First-principles data

1. Si2CN4 (space group Aea2, no. 41), temperature: 300: self-consistent phonons (a learned potential corrected by r2SCAN+rVV10, on DFT's structure as the potential relaxed it when warm) static ω_min in the supercell (SCPH, r2SCAN-corrected ML potential, T = 300 K) -42 1/cm, lowest cell-doubling ω_static (SCPH, 300 K, r2SCAN-corrected MLP) -42 1/cm, static SCPH frequency of the lowest zone-center optical mode at 300 K using an r2SCAN-corrected MLIP 96 1/cm, lowest optical phonon frequency at q = 0 in the static limit, if the mode is polar, at 300 K from SCPH with a machine-learned potential corrected to r2SCAN 96 1/cm, lattice anharmonicity σ for thermal plus zero-point displacements at 300 K by SCPH with an r2SCAN-corrected machine-learning force field 0.24, mean atomic volume at 300 K by SCPH with an r²SCAN-corrected machine-learned force field 13.14 Å^3/atom
2. AgZnInTe3 (space group Cm), temperature: 300: self-consistent phonons (a learned potential corrected by r2SCAN, on DFT's structure as the potential relaxed it when warm) static ω_min in the supercell (SCPH, r2SCAN-corrected ML potential, T = 300 K) 22 1/cm, lowest cell-doubling ω_static (SCPH, 300 K, r2SCAN-corrected MLP) 25 1/cm, static SCPH frequency of the lowest zone-center optical mode at 300 K using an r2SCAN-corrected MLIP 31 1/cm, lowest optical phonon frequency at q = 0 in the static limit, if the mode is polar, at 300 K from SCPH with a machine-learned potential corrected to r2SCAN 31 1/cm, lattice anharmonicity σ for thermal plus zero-point displacements at 300 K by SCPH with an r2SCAN-corrected machine-learning force field 0.28, mean atomic volume at 300 K by SCPH with an r²SCAN-corrected machine-learned force field 32.45 Å^3/atom
3. NiSc2 (space group Fd-3m, no. 227), temperature: 300: self-consistent phonons (a learned potential corrected by r2SCAN, on DFT's structure as the potential relaxed it when warm) static ω_min in the supercell (SCPH, r2SCAN-corrected ML potential, T = 300 K) 23 1/cm, lowest cell-doubling ω_static (SCPH, 300 K, r2SCAN-corrected MLP) 23 1/cm, static SCPH frequency of the lowest zone-center optical mode at 300 K using an r2SCAN-corrected MLIP 31 1/cm, lattice anharmonicity σ for thermal plus zero-point displacements at 300 K by SCPH with an r2SCAN-corrected machine-learning force field 0.23, mean atomic volume at 300 K by SCPH with an r²SCAN-corrected machine-learned force field 18.51 Å^3/atom, F_vib(300 K, SCPH, r2SCAN-corrected MLIP) -22.8 meV per atom
4. SnCdNa2S4 (space group I-4, no. 82), temperature: 300: self-consistent phonons (a learned potential corrected by r2SCAN+rVV10, on DFT's structure as the potential relaxed it when warm) static ω_min in the supercell (SCPH, r2SCAN-corrected ML potential, T = 300 K) -13 1/cm, lowest cell-doubling ω_static (SCPH, 300 K, r2SCAN-corrected MLP) 5 1/cm, static SCPH frequency of the lowest zone-center optical mode at 300 K using an r2SCAN-corrected MLIP 74 1/cm, lowest optical phonon frequency at q = 0 in the static limit, if the mode is polar, at 300 K from SCPH with a machine-learned potential corrected to r2SCAN 74 1/cm, lattice anharmonicity σ for thermal plus zero-point displacements at 300 K by SCPH with an r2SCAN-corrected machine-learning force field 0.31, mean atomic volume at 300 K by SCPH with an r²SCAN-corrected machine-learned force field 25.67 Å^3/atom
5. Nb3Mo (space group Fm-3m), temperature: 300: self-consistent phonons (a learned potential corrected by r2SCAN, on DFT's structure as the potential relaxed it when warm) static ω_min in the supercell (SCPH, r2SCAN-corrected ML potential, T = 300 K) 34 1/cm, lowest cell-doubling ω_static (SCPH, 300 K, r2SCAN-corrected MLP) 114 1/cm, static SCPH frequency of the lowest zone-center optical mode at 300 K using an r2SCAN-corrected MLIP 186 1/cm, lattice anharmonicity σ for thermal plus zero-point displacements at 300 K by SCPH with an r2SCAN-corrected machine-learning force field 0.12, mean atomic volume at 300 K by SCPH with an r²SCAN-corrected machine-learned force field 17.39 Å^3/atom, F_vib(300 K, SCPH, r2SCAN-corrected MLIP) -18.3 meV per atom